Within r2SCAN, BaAgAlF6 (P312) (at 6 GPa) (remark: doubtful) is found to have a directionally averaged hole effective mass (harmonic mean) of 7.050 m_e.

Within r2SCAN+D3(BJ), LuScH2Br4 (P-62m, no. 189) is found to have a directionally averaged hole effective mass (harmonic mean) of 1.368 m_e and an E − E(P-6m2 ordering) of -1.801 meV per atom.

Within TASK, potassium silver oxide (KAgO2) (Pmmm, no. 47) is found to have a directionally averaged hole effective mass (harmonic mean) of 1.833 m_e.

Within PBEsol, Tl2CdGeO4 (I-4, no. 82) is found to have a directionally averaged hole effective mass (harmonic mean) of 1.227 m_e.

Li2GeI4 (I4/mmm) was studied in rev-vdW-DF2, where its directionally averaged hole effective mass (harmonic mean) equals 0.798 m_e.

UH2O4 (Cmce) was studied in r2SCAN, where its directionally averaged hole effective mass (harmonic mean) equals 1.785 m_e.

Within TASK, Te2SeSO8 (Cm, no. 8) (+0.5% axial strain in the [010] direction) is found to have a directionally averaged hole effective mass (harmonic mean) of 3.559 m_e.

Within r2SCAN, thallium lead bromide (Tl2PbBr4) (C2/m, no. 12) (-2.4% axial strain in the [100] direction) is found to have a directionally averaged hole effective mass (harmonic mean) of 0.454 m_e.

Sr2BiSbO6 (R-3, no. 148) (P = 12 GPa) was studied in PBEsol+D3, where its directionally averaged hole effective mass (harmonic mean) equals 1.193 m_e.

magnesium zirconium nitride (MgZrN2) (P3m1, no. 156) was studied in vdW-DF3-opt1, where its directionally averaged hole effective mass (harmonic mean) equals 0.558 m_e.

Cd3Zn2Se2Te3 (R3m, no. 160) ([1-100], [0001] shear strain component = +2.25%) was studied in WC, where its directionally averaged hole effective mass (harmonic mean) equals 0.181 m_e.

Cl (Pbca) was studied in r2SCAN-L, where its directionally averaged hole effective mass (harmonic mean) equals 4.332 m_e.